4H-silicon carbide in P6_3mc, titanium incorporated on the silicon sublattice complexed with a native carbon interstitial, 4H polytype, charge +1, spin 1/2, on the quasi-cubic site of Si, about Cs symmetry, nucleus: Ti with 6 C at 1.98 to 2.59 Å, part of the defect, 2.31 Å from the atom with the most spin
functional: HSE06
remark: this charge is never the stable one
Voronoi spin population of the atom: 0.290 electrons
N_s↑ − N_s↓ in the atom's PAW sphere: 0.001 electrons
integrated p spin density inside the atomic PAW sphere: 0.004 electrons
d-orbital spin population in the atom's PAW sphere: 0.276 electrons

monoclinic HfO2 in P21/c, Nb on Hf's site next to a vacancy of O, charge -2, spin 1/2, on the O site with 4 Hf at a mean 2.20 Å, about C1 symmetry, nucleus: Nb with 6 O at 2.08 to 2.36 Å, part of the defect and with the most spin
functional: r2SCAN on HSE06 geometries
Voronoi spin population of the atom: 0.774 electrons

monoclinic zirconia in P2_1/c, fluorine incorporated on the oxygen sublattice complexed with strontium incorporated on the zirconium sublattice, charge 0, spin 1/2, on the O site with 3 Zr at a mean 2.09 Å, about C1 symmetry, nucleus: Zr with 7 O at 2.04 to 2.31 Å, 3.94 Å from the atom with the most spin
functional: HSE06
remark: this charge is never the stable one
Voronoi spin population of the atom: 0.007 electrons
N_s↑ − N_s↓ in the atom's PAW sphere: 0.001 electrons
integrated p spin density inside the atomic PAW sphere: 0.002 electrons
d-orbital spin population in the atom's PAW sphere: 0.002 electrons

HZO in Pc, tungsten incorporated on the hafnium sublattice, polar orthorhombic phase, Hf and Zr in alternate (001) planes, charge -1, spin 3/2, about C1 symmetry, nucleus: W with 6 O at 2.06 to 2.21 Å, part of the defect and with the most spin
functional: DD-PBE0 on HSE06 geometries
Voronoi spin population of the atom: 2.175 electrons

beta-silicon nitride, technetium incorporated on the silicon sublattice, charge -2, spin 1/2, about C1 symmetry, nucleus: Si with 4 N at 1.65 to 1.78 Å, 2.6 Å from the atom with the most spin
functional: DD-PBE0 on HSE06 geometries
Voronoi spin population of the atom: -0.005 electrons

silicon-I, substitutional sulfur impurity complexed with a substitutional antimony impurity, charge 0, spin 1/2, about C3v symmetry, nucleus: Si with 4 Si at 2.35 to 2.37 Å, 3.75 Å from the atom with the most spin, mean of 6 alike
functional: r2SCAN on HSE06 geometries
remark: the cell is far too small for this state
Voronoi spin population of the atom: 0.013 electrons

rutile SnO2 in P42/mnm, Sc on Sn's site, charge 0, spin 1/2, about Cs symmetry, nucleus: Sn with 6 O at 2.05 to 2.07 Å, 4.84 Å from the atom with the most spin, mean of 2 alike
functional: PBEsol on HSE06 geometries
Voronoi spin population of the atom: -0.001 electrons

wurtzite GaN in P63mc, Cd on Ga's site next to Cd on Ga's site, charge +1, spin 3/2, about C1 symmetry, nucleus: Cd with 4 N at 2.11 to 2.19 Å, part of the defect, 2.14 Å from the atom with the most spin
functional: PBEsol on HSE06 geometries
Voronoi spin population of the atom: 0.069 electrons

hexagonal La2O3 in P-3m1, Bi on La's site, charge +1, spin 1/2, about C3v symmetry, nucleus: La with 7 O at 2.35 to 2.74 Å, 3.58 Å from the atom with the most spin, mean of 3 alike
functional: r2SCAN on HSE06 geometries
remark: this charge is never the stable one
Voronoi spin population of the atom: -0.003 electrons

hafnon (hafnium silicate), lanthanum incorporated on the hafnium sublattice complexed with an interstitial hydrogen atom, charge +2, spin 1, about C1 symmetry, nucleus: La with 8 O at 2.33 to 2.47 Å and 1 H at 2.65 Å, part of the defect, 4.78 Å from the atom with the most spin
functional: PBEsol on HSE06 geometries
remark: the defect's images may have set the spin's place
Voronoi spin population of the atom: 0.013 electrons

zincblende SiGe in F-43m, yttrium incorporated on the silicon sublattice, an ordered alloy, charge 0, spin 1/2, about Cs symmetry, nucleus: Ge with 3 Si at 2.37 to 2.39 Å and 1 Y at 2.82 Å, part of the defect and with the most spin
functional: HSE06
remark: sensitive to the k-mesh
Voronoi spin population of the atom: 0.387 electrons
N_s↑ − N_s↓ in the atom's PAW sphere: 0.037 electrons
integrated p spin density inside the atomic PAW sphere: 0.195 electrons
d-orbital spin population in the atom's PAW sphere: -0.001 electrons

cubic yttrium oxide, calcium incorporated on the yttrium sublattice complexed with nitrogen incorporated on the oxygen sublattice, charge +1, spin 1/2, on the Y site with 6 O at a mean 2.28 Å, about C1 symmetry, nucleus: Y with 6 O at 2.18 to 2.52 Å, 3.36 Å from the atom with the most spin
functional: r2SCAN on HSE06 geometries
Voronoi spin population of the atom: 0.005 electrons

diamond (carbon), substitutional aluminum impurity complexed with a substitutional tin impurity, charge 0, spin 1/2, about Cs symmetry, nucleus: C with 4 C at 1.50 to 1.55 Å, 4.33 Å from the atom with the most spin, mean of 2 alike
functional: r2SCAN on HSE06 geometries
Voronoi spin population of the atom: 0.016 electrons

diamond-cubic germanium, substitutional nitrogen impurity complexed with a substitutional silicon impurity, at the measured lattice, charge 0, spin 1/2, about Cs symmetry, nucleus: Ge with 4 Ge at 2.45 Å, 4.0 Å from the atom with the most spin
functional: DD-PBE0 on HSE06 geometries
Voronoi spin population of the atom: 0.037 electrons

zincblende gallium phosphide, silicon incorporated on the gallium sublattice complexed with an interstitial hydrogen atom, charge +1, spin 1/2, about C3v symmetry, nucleus: P with 1 H at 1.62 Å and 3 Ga at 2.34 Å, with the most spin
functional: PBEsol on HSE06 geometries
remark: this charge is never the stable one
Voronoi spin population of the atom: 0.314 electrons

alpha-alumina, carbon incorporated on the aluminum sublattice complexed with lanthanum incorporated on the aluminum sublattice, charge 0, spin 1/2, about C1 symmetry, nucleus: La with 10 O at 2.11 to 2.97 Å, part of the defect, 3.17 Å from the atom with the most spin
functional: HSE06
Voronoi spin population of the atom: 0.004 electrons
d-orbital spin population in the atom's PAW sphere: 0.003 electrons
N_f↑ − N_f↓ in the atom's PAW sphere: 0.002 electrons

zinc-blende GaAs in F-43m, Pd on Ga's site, charge 0, spin 3/2, about Td symmetry, nucleus: Ga with 4 As at 2.45 Å, 6.94 Å from the atom with the most spin, mean of 12 alike
functional: r2SCAN on HSE06 geometries
remark: the ground state is unsure
Voronoi spin population of the atom: -0.001 electrons